Compound & Symmetry & Case & Theory & Remark & ΔE$_f$ [eV] \\
\hline
In2PAs & I-42d & neutral In-on-As antisite, 32-atom cell, from the pure elements & PBE & doubtful: it includes the strain energy of another functional's geometry & 2.34 \\
β-gallium nitride & - & neutral vacancy on the Ga sublattice (V$_{Ga}$), supercell size: 32 atoms, chemical potential limit: Ga-rich & SevenNet-0 (machine-learned potential) & - & 7.33 \\
Si2GeSn & P-4m2 & neutral Si-on-Sn antisite, 32-atom cell, from the pure elements & BLYP & doubtful: it includes the strain energy of another functional's geometry & -0.91 \\
antifluorite sodium sulfide & - & neutral vacancy on the S sublattice (V$_{S}$), supercell size: 48 atoms, chemical potential limit: Na-rich & LDA & doubtful: it includes the strain energy of another functional's geometry & 0.74 \\
InAlS$_3$ & P6$_3$/mmc & neutral native In interstitial (In$_{i}$), 30-atom simulation cell, with respect to the elemental phases & LDA & - & 2.18 \\
Bi$_2$BrI$_5$ & Cm & neutral native Br interstitial (Br$_{i}$), 24-atom simulation cell, with respect to the elemental phases & MACE-MPA-0+D3(BJ) (machine-learned potential) & - & 0.21 \\
Ta$_2$WMoN$_4$ & P$\bar{6}$m2 & neutral vacancy on the Mo sublattice (V$_{Mo}$), 32-atom simulation cell, with respect to the elemental phases & SevenNet-0 (machine-learned potential) & - & 0.87 \\
In$_5$AlSb$_6$ & Pm & neutral vacancy on the Sb sublattice (V$_{Sb}$) (site 1 of 6), 24-atom simulation cell, with respect to the elemental phases & LDA & doubtful & 2.23 \\